## amorphous In-Ga oxide (In:Ga = 2:1), Ga atom (bonded to 6 O; 3.73 Å from the defect) at an O vacancy (charge +2; the missing O was bonded to 4 In; nearest metals In at 2.2 Å, In at 2.4 Å, In at 2.6 Å, In at 2.7 Å and In at 3.5 Å)
DFT-r2SCAN results
remark: such values missed their lab check; a learned potential made the glass
nuclear quadrupole coupling constant C_Q of ⁷¹Ga: 11.7 MHz
EFG asymmetry parameter η: 0.67